{"compound": "SiH4 adsorbed on the (111) face of rhodium with an existing adlayer of 1.9 acac/nm²", "system": "1.57 nm² cell, acac: acetylacetonate", "method": "rev-vdW-DF2", "remark": "an adsorbed state may be short-lived; it may split as it lands", "q_Bader(ads) [e]": 0.09, "change in surface work function after adsorption [eV]": -0.05, "highest harmonic vibrational frequency of the adsorbate [1/cm]": 2224}
{"compound": "CH3C(CH)CH2 adsorbed on W(110)", "method": "rev-vdW-DF2", "q_Bader(ads) [e]": -1.11, "Δφ on adsorption at 1.14 nm² per adsorbate [eV]": -0.56, "highest harmonic vibrational frequency of the adsorbate [1/cm]": 3015}
{"compound": "tBuCOOH adsorbed on hydroxylated α-Al2O3(0001), with 15.3 bridging OH per nm²", "system": "adsorbed without dissociation, 0.73/nm²", "method": "r2SCAN+rVV10", "total Bader charge summed over the adsorbate atoms, net of nuclear charge [e]": -0.06, "ΔE_vac on adsorption [eV]": 0.09}
{"compound": "CH3C(O)O(ads) on Co(0001)", "method": "rev-vdW-DF2", "q_Bader(ads) [e]": -0.62, "Δφ on adsorption at 0.85 nm² per adsorbate [eV]": -0.65, "highest harmonic vibrational frequency of the adsorbate [1/cm]": 3071}
{"compound": "Ni(cyclo[CCHCHCHCH]) adsorbed on Ni/Si-terminated NiSi(111)", "method": "rev-vdW-DF2", "q_Bader(ads) [e]": -0.84, "Δφ on adsorption at 1.16 nm² per adsorbate [eV]": -0.53, "highest harmonic vibrational frequency of the adsorbate [1/cm]": 3149}
{"compound": "H2O on fully dehydroxylated α-quartz SiO2(0001), closed by siloxane bridges", "system": "adsorbed without dissociation, 0.70/nm²", "method": "r2SCAN+rVV10", "total Bader charge summed over the adsorbate atoms, net of nuclear charge [e]": 0.00, "ΔE_vac on adsorption [eV]": 0.05}
{"compound": "CCHCHCHCHC(ads) on Ir(111)", "method": "rev-vdW-DF2", "q_Bader(ads) [e]": -0.74, "Δφ on adsorption at 1.03 nm² per adsorbate [eV]": -0.92, "highest harmonic vibrational frequency of the adsorbate [1/cm]": 3033}
{"compound": "HCO adsorbed on Ru(0001) precovered with 1.3 (EtCp) per nm²", "system": "1.59 nm² cell", "method": "rev-vdW-DF2", "remark": "an adsorbed state may be short-lived", "q_Bader(ads) [e]": -0.50, "change in surface work function after adsorption [eV]": -0.07, "highest harmonic vibrational frequency of the adsorbate [1/cm]": 2830}
{"compound": "CH3CH2CH2 adsorbed on Al/Ir-terminated IrAl(110)", "method": "rev-vdW-DF2", "q_Bader(ads) [e]": -0.15, "Δφ on adsorption at 1.02 nm² per adsorbate [eV]": -0.46, "highest harmonic vibrational frequency of the adsorbate [1/cm]": 3012}
{"compound": "Ta(NMe2)5 adsorbed on bare Cu(111)", "system": "coverage 0.67 per nm², intact", "method": "r2SCAN+rVV10", "total Bader charge summed over the adsorbate atoms, net of nuclear charge [e]": 0.04, "Φ(with adsorbate) − Φ(without adsorbate) [eV]": -1.08}
{"compound": "SiMe3Cl adsorbed on AlN(0001), with NH2 on three in four of the top Al atoms and NH3 on the rest", "system": "adsorbed without dissociation, 1.00/nm²", "method": "r2SCAN+rVV10", "remark": "the slab has an unscreened polarization field", "total Bader charge summed over the adsorbate atoms, net of nuclear charge [e]": -0.01, "ΔE_vac on adsorption [eV]": -0.31}
{"compound": "Zr(MeCp)2 adsorbed on Si-terminated ZrSi2(021) (axes c < a < b)", "method": "rev-vdW-DF2", "q_Bader(ads) [e]": 0.65, "Δφ on adsorption at 1.53 nm² per adsorbate [eV]": -1.12, "highest harmonic vibrational frequency of the adsorbate [1/cm]": 3143}
{"compound": "SiHMe3 adsorbed on bare Si0.5Ge0.5(100), with buckled dimers (p(2×2))", "system": "adsorbed without dissociation, 0.82/nm²", "method": "r2SCAN+rVV10", "remark": "one random arrangement of the alloy", "total Bader charge summed over the adsorbate atoms, net of nuclear charge [e]": -0.01, "ΔE_vac on adsorption [eV]": -0.93}
{"compound": "atomic H adsorbed on Mo(110) precovered with 6.2 O per nm²", "system": "1.12 nm² cell", "method": "rev-vdW-DF2", "q_Bader(ads) [e]": -0.41, "change in surface work function after adsorption [eV]": 0.03, "highest harmonic vibrational frequency of the adsorbate [1/cm]": 1247}
{"compound": "SiBrI2 adsorbed on Si-terminated TiSi(210) (axes b < c < a)", "method": "rev-vdW-DF2", "remark": "some starts fell apart, so it may be short-lived", "q_Bader(ads) [e]": -0.69, "Δφ on adsorption at 0.97 nm² per adsorbate [eV]": 0.38, "highest harmonic vibrational frequency of the adsorbate [1/cm]": 374}
{"compound": "SiBr2N(CH3)2 adsorbate on the silicon-terminated (111) face of TiSi2 in the C54 structure", "method": "rev-vdW-DF2", "q_Bader(ads) [e]": -0.63, "Δφ on adsorption at 1.36 nm² per adsorbate [eV]": -0.15, "highest harmonic vibrational frequency of the adsorbate [1/cm]": 3040}